HgUI6 (P-1, #2)
functional: r²SCAN+rVV10
hole eff. mass (12° from [10−1]): 7.6 m₀
hole eff. mass (21° from [1−11]): 14 m₀
hole eff. mass (10° from [111]): 29 m₀

rhodonite (MnSiO3) (P-1, #2)
functional: r²SCAN+U
m_h at 19° to [100]: 12 m₀
hole mass m_h at 24° off the b-axis: 24 m₀